DFT results

formula  space group  theory  real dielectric function ε_1(633 nm)  imaginary part of the dielectric function at 633 nm
BaPtAl₄Ge₂  R3̄m, #166  r2SCAN  8.3  18
SrAg  Cmcm, #63  r2SCAN  -8.6  10
La₃RhAg₂In₃  P6̄2m, #189  r2SCAN  -1.4  19
Ba3Pt8Ga  R3m  r2SCAN  4.3  23
PrNiGa₂  Cmmm, #65  r2SCAN  -2.0  13
Pd₅Au₆Zn  Immm, #71  r2SCAN  -6.9  17
ordered Pt₂Ga₀.₅Al₀.₅  Cmcm, #63  r2SCAN  0.38  24
Pd3Sn2P  Cmc21  r2SCAN  -4.2  23
PtAuIn₄  P4/mmm, #123  r2SCAN  -7.4  9.8
YGeSe  I4/mmm, #139  r2SCAN  -0.83  5.1
CaHg₄F₁₂  I4/mmm, #139  r2SCAN  1.4  0.39
Hf₂Zr₂O  P4/mmm, #123  r2SCAN  2.9  29
ordered Sc₃AsTe₀.₅Se₁.₅  C2/m, #12  r2SCAN  3.1  3.7
CuAmSe₂  P3m1, #156  r2SCAN  4.3  3.8
Mg3ZnGa3Ge2  P-62m  r2SCAN  -9.1  48
Ti₂FeRh  Fm3̄m, #225  r2SCAN  0.57  27
HfTaGa₆  P4/mmm, #123  r2SCAN  19  23
LaCoRuSi₂  I4̄m2, #119  r2SCAN  3.5  17
BaHf2CuP4  Cmcm  r2SCAN  9.0  16
YbCuSb  P6₃/mmc, #194  r2SCAN  22  19
ordered SrMg₀.₅Zn₀.₅Cu  Ibam, #72  r2SCAN  -12  15
Sr₂Ga₃Sn  Fmmm, #69  r2SCAN  12  24
CaCuAuP  P4/nmm, #129  r2SCAN  0.18  8.9
RhP₂  Pnnm, #58  r2SCAN  16  12
LaMgPt₂Ge₂  P3̄m1, #164  r2SCAN  0.52  10
hexagonal TaB₂  -  r2SCAN  -15  17
Rh8PdPt2  C2/m  r2SCAN  -35  28
Cr₂B  C2/m, #12  r2SCAN  6.0  32
dhcp Y  P6₃/mmc, #194  r2SCAN  -1.3  16
CaIrZnGe  R3m, #160  r2SCAN  -6.4  10
NbNiCuIn  F4̄3m, #216  r2SCAN  11  21
CaNiCuP₂  I4̄m2, #119  r2SCAN  -1.1  11